First-principles data

r²SCAN gives Mg₄RuIrGe₂ [P-6m2] (remark: metallic, and in good metals electrons carry most of the heat) an electronic thermal conductivity by Wiedemann Franz at 300 K of 25 W/(m K), a bulk over shear modulus of 1.84, a longitudinal sound speed of 5.28 km/s, a transverse sound speed of 2.96 km/s, a mean sound speed of 3.30 km/s, a Debye temperature of 379 K and a minimum lattice thermal conductivity of 0.93 W/(m K). r²SCAN gives milotaite (PdSbSe) (remark: metallic, and in good metals electrons carry most of the heat) an electronic thermal conductivity by Wiedemann Franz at 300 K of 16 W/(m K), a bulk over shear modulus of 2.59, a longitudinal sound speed of 4.20 km/s, a transverse sound speed of 2.12 km/s, a mean sound speed of 2.38 km/s, a Debye temperature of 254 K and a minimum lattice thermal conductivity of 0.60 W/(m K). r²SCAN predicts that CaMgPd₂Si₂ [P-3m1] (remark: metallic, and in good metals electrons carry most of the heat) has an electronic thermal conductivity by Wiedemann Franz at 300 K of 42 W/(m K), a bulk over shear modulus of 2.12, a longitudinal sound speed of 5.28 km/s, a transverse sound speed of 2.84 km/s, a mean sound speed of 3.17 km/s, a Debye temperature of 359 K and a minimum lattice thermal conductivity of 0.88 W/(m K). r²SCAN gives ordered Ta₂Ge₀.₅Si₀.₅C [P-6m2] (remark: metallic, and in good metals electrons carry most of the heat) an electronic thermal conductivity by Wiedemann Franz at 300 K (PBEsol) of 42 W/(m K), a bulk over shear modulus of 1.98, a longitudinal sound speed of 5.52 km/s, a transverse sound speed of 3.03 km/s, a mean sound speed of 3.38 km/s, a Debye temperature of 418 K and a minimum lattice thermal conductivity of 1.1 W/(m K).